Simulation summary

| formula | space group | case | functional | remark | result |
|---|---|---|---|---|---|
| Cs2AuBi | Cmcm, #63 | neutral Au(Cs), 32-atom supercell | PBEsol0 | - | calculated widest gap near the Fermi level 1.757 eV; calculated gap between filled and empty levels 1.757 eV |
| ordered Mg0.125Cd0.5Zn0.375S | Pm, #6 | neutral Vac(S) (site 3 of 8), 32-atom supercell | DFT-HSE06 | - | calculated widest gap near the Fermi level 2.175 eV; calculated gap between filled and empty levels 2.175 eV |
| Cd2HgZn3S6 | P3m1 | Sb substituting for S (next to 1 Hg and 3 Zn), 1 in 18 | RS-DDH | doubtful: the k-mesh, or the interpolation on it, may be too coarse | calculated widest gap near the Fermi level 1.232 eV |
| SnSi11 | P31m | - | DFT-HSE06 | - | calculated widest gap near the Fermi level 0.900 eV; calculated gap between filled and empty levels 0.900 eV |